{"compound": "Si substituting for Ti at the coincidence interface of C54 TiSi2(001) with Si-terminated 3C-SiC(111)", "system": "one antisite atom per 0.59 nm², matched at 3:7 surface cells, rotated by 10.7°, SiC strained by 1.6% and 1%, with a the shortest axis and c the longest", "method": "DFT (r2SCAN)", "remark": "not checked against measurements; an idealized interface, with no sites tried inside the SiC", "free-surface segregation energy from a substitutional site in bulk TiSi2 (negative if bound) (antisite atom on the TiSi2 fracture surface) [eV]": -3.27}
{"compound": "As substituting for Si at the coincidence interface of C54 TiSi2(001) with Ti-terminated TiN(111)", "system": "1 solute per 1.38 nm², 7:19 surface-cell coincidence, twist 4.2°, TiN strain -3.1% and -3.6%, axes set so that a < b < c", "method": "DFT (r2SCAN)", "remark": "not checked against measurements; an idealized interface, with no sites tried inside the TiN; may not be fully relaxed; the host has moments that may be an artifact; the interface was relaxed in a higher electronic state; the conductor would break within itself first", "free-surface segregation energy from a substitutional site in bulk TiSi2 (negative if bound) (solute on the TiSi2 fracture surface) [eV]": -0.85}
{"compound": "Al substituting for Ti at the coincidence interface of C54 TiSi2(001) with two sheets of graphene", "system": "one solute atom per 0.59 nm², matched at 1:4 surface cells, rotated by 0.1°, graphene strained by -2.8% and -3.4%, with a the shortest axis and c the longest", "method": "r2SCAN+rVV10", "remark": "not checked against measurements; an idealized interface, with no sites tried inside the graphene", "free-surface segregation energy from a substitutional site in bulk TiSi2 (negative if bound) (solute on the TiSi2 fracture surface) [eV]": -2.36}
{"compound": "S substituting for Si at the coincidence interface of C54 TiSi2(001) with Ta-terminated WC-type TaN(0001)", "system": "1 solute per 1.38 nm², 7:19 surface-cell coincidence, twist 4.2°, TaN strain -1.2% and -1.8%, axes set so that a < b < c", "method": "DFT (r2SCAN)", "remark": "not checked against measurements; an idealized interface, with no sites tried inside the TaN; the host has moments that may be an artifact; the conductor would break within itself first", "free-surface segregation energy from a substitutional site in bulk TiSi2 (negative if bound) (solute on the TiSi2 fracture surface) [eV]": -1.80}